First-principles data

With GGA-PBE, we obtain for Cd2Cs2Cl3Br3 (P-6m2) (biaxially strained by +3% in the (10-10) plane, cell otherwise fixed) a mean distance to the nearest neighbour of 2.963 Å, a shortest distance from Cl to its first shell of neighbours of 2.678 Å and a longest distance from Cl to its first shell of neighbours of 2.688 Å.

Calculations on Al2GaP3 (P3m1) (biaxially strained by -1.5% in the (11-20) plane, cell otherwise fixed) with GGA-PBEsol yield a mean distance to the nearest neighbour of 2.335 Å, a shortest distance from P to its first shell of neighbours of 2.332 Å and a longest distance from P to its first shell of neighbours of 2.345 Å.